Simulation summary

HfPt4Se9Te [P3m1] | r2SCAN+D3(BJ) | average DOS within approximately ±0.4 eV of the Fermi level: 0.210 states/eV per atom
rhombohedral Ga6AlBi7 [#160], on the lattice of Ga6AlSb7 | DFT-PBEsol | average DOS within approximately ±0.4 eV of the Fermi level: 0.082 states/eV per atom
orthorhombic Mn2WSi [#40] | DFT-HSE06 | average DOS within approximately ±0.4 eV of the Fermi level: 0.523 states/eV per atom | GH: 133.1 GPa | Hill Young's modulus EH: 345.8 GPa | ω_max(Γ) of the simulation cell: 391.1 cm⁻¹ | Hill-averaged Poisson ratio: 0.299 | polycrystalline longitudinal sound velocity: 6.455 km s⁻¹
orthorhombic MnCoB [#46] | r2SCAN+rVV10 | average DOS within approximately ±0.4 eV of the Fermi level: 0.482 states/eV per atom | DOS spin polarization near EF: 2.39 % | maximum atom-resolved spin moment: 2.879 μB
trigonal TaNbN2 [#157] | DFT-r2SCAN (remark: doubtful) | average DOS within approximately ±0.4 eV of the Fermi level: 0.103 states/eV per atom
trigonal PtPd2 [#164] | r2SCAN+SOC | average DOS within approximately ±0.4 eV of the Fermi level: 1.549 states/eV per atom
cubic MgGa5O8 [#216] | DFT-HSE06 | average DOS within approximately ±0.4 eV of the Fermi level: 0.074 states/eV per atom
WVMo2S8 [P-6m2] | r2SCAN+D3(BJ) | average DOS within approximately ±0.4 eV of the Fermi level: 0.099 states/eV per atom | DOS spin polarization near EF: -49.71 % | maximum atom-resolved spin moment: 0.946 μB
monoclinic ZnInAl3 [#8] | DFT (LDA) | average DOS within approximately ±0.4 eV of the Fermi level: 0.388 states/eV per atom
trigonal Ti3Ta3C4Si2 [#156] | vdW-DF-cx | average DOS within approximately ±0.4 eV of the Fermi level: 0.358 states/eV per atom
La6Sb2BiAs3 [C2] | DFT-HSE06 | average DOS within approximately ±0.4 eV of the Fermi level: 0.091 states/eV per atom | ΔH_mix relative to La3SbAs2 (Immm) and La3SbBi2 (Immm): 10.88 meV/atom
monoclinic TaNbPt2Zn8 [#12] | DFT-r2SCAN | average DOS within approximately ±0.4 eV of the Fermi level: 0.520 states/eV per atom
monoclinic PtPd2Tl [#12] | SOGGA | average DOS within approximately ±0.4 eV of the Fermi level: 0.828 states/eV per atom
orthorhombic LaCuZn2Ge [#42] | DFT-PBEsol | average DOS within approximately ±0.4 eV of the Fermi level: 0.399 states/eV per atom | ω_max(Γ) of the simulation cell: 240.7 cm⁻¹
cubic CaZn [#221] | HISS | average DOS within approximately ±0.4 eV of the Fermi level: 0.546 states/eV per atom | ω_max(Γ) of the simulation cell: 171.7 cm⁻¹
rhombohedral W2NiAl3 [#166] | DFT-r2SCAN | average DOS within approximately ±0.4 eV of the Fermi level: 0.352 states/eV per atom